{"formula": "PtCuAl4", "sg": "C2/m", "xc": "DFT-PBEsol", "volume [Å³/atom]": 16.4}
{"formula": "AgSnInSe3", "sg": "Cmcm, No. 63", "xc": "DFT-HSE06", "volume [Å³/atom]": 26.3}
{"formula": "Hf2MoGe2", "sg": "P4/mbm", "xc": "DFT-PBEsol", "volume [Å³/atom]": 17.1}
{"formula": "Yb6O6Se2S", "sg": "P-31m", "xc": "DFT-r2SCAN", "volume [Å³/atom]": 15.9}